Computed values

With r²SCAN with HSE06 band edges, we obtain for In on Cd's site in Cu2CdSnSe3S [Cm] (in the growth that favours it most) a formation energy with the Fermi level at midgap of 0.06 eV.

With hybrid DFT (HSE06), we obtain for a Zn–Ag defect pair (Zn_i–Ag_Zn) in B4 zinc monoxide an association energy for E_F at the VBM (energy cost of separating the pair) of 0.62 eV, an association energy for E_F at midgap (energy cost of separating the pair) of 2.04 eV, an association energy for E_F at the CBM (energy cost of separating the pair) of 2.04 eV and an association energy for neutral defects (energy cost of separating the pair) of 3.43 eV.

With DFT (r2SCAN), we obtain for diffusion of interstitial Ag in titanium(IV) oxide (TiO2) (anatase, charge state +1) (remark: this method missed its lab check) a migration barrier in all three dimensions of 0.83 eV.

With DFT (r2SCAN), we obtain for the Hf3TiSi4(100) surface [Pm] (outermost layer Hf, subsurface Si) an electron work function of 3.8 eV.

Calculations on a Si substitutional on Ge in rutile germanium(IV) oxide with r²SCAN with HSE06 band edges yield a luminescence band width at 300 K for capture of an electron by the defect with charge +1 of 0.60 eV.

With DFT (r2SCAN), we obtain for the Sr2Cu2HfS5(10-1) surface [C2/m] (outermost layer Cu, subsurface S, from the bulk band edges) a CBM depth below vacuum of 4.2 eV.

Calculations on MnRuO4 [I41md] with DFT (r2SCAN) yield a volume of 10 Å³/atom.

Calculations on a C substitutional on O in germanous oxide (GeO) [Pca21] (in the growth that favours it most) with r²SCAN+rVV10 with HSE06 band edges (remark: further charges may be stable) yield a formation energy with the Fermi level at midgap of 2.89 eV.